r²SCAN gives Si-doped BAs (F-43m, 5.7×10²⁰ cm⁻³, 1.56% of B sites substituted) (neutral dopants in a periodic supercell, undoped r2SCAN lattice parameters, without SOC) (remark: the same calculation in HSE06 missed its lab check) a calculated change in the band gap (undoped host with as many electrons in jellium) of -0.005 eV, an optical effective mass (undoped host with as many electrons in jellium) of 0.330 m_e and a unscreened plasma energy (undoped host with as many electrons in jellium) of 1.54 eV.
r²SCAN on r²SCAN+rVV10 geometries predicts that Se-site-doped 2H-WSe2 (P63/mmc) with an atomic ratio Br/(Se + Br) of 2.08% (6.7×10²⁰ cm⁻³) (neutral dopants periodically arranged in the layered bulk, cell fixed to the undoped r2SCAN+rVV10 one, spin-orbit interaction omitted) (remark: the same calculation in HSE06 missed its lab check) has a calculated change in the band gap (undoped host with as many electrons in jellium) of -0.003 eV.
r²SCAN gives ZnTe (F-43m) with Sb on 3.12% of the Te sites (5.6×10²⁰ cm⁻³) (periodic array of neutral dopants, at the undoped r2SCAN+rVV10 lattice, no spin-orbit coupling) (remark: the same calculation in HSE06 missed its lab check) a calculated change in the band gap (undoped host with as many holes in jellium) of 0.010 eV, a rise of the absorption edge (undoped host with as many holes in jellium) of 0.300 eV, an optical effective mass (undoped host with as many holes in jellium) of 0.525 m_e and a unscreened plasma energy (undoped host with as many holes in jellium) of 1.21 eV.
LAK on r²SCAN geometries predicts that crystalline Si3Ge (P-4m2) with 1.9×10²⁰ cm⁻³ of Bi impurities at 1.56% Ge-site occupancy (ordered alloy, periodically repeated neutral dopants, lattice constants fixed at the undoped r2SCAN values, no SOC) (remark: the same calculation in HSE06 missed its lab check) has a calculated change in the band gap (undoped host with as many electrons in jellium) of 0.002 eV.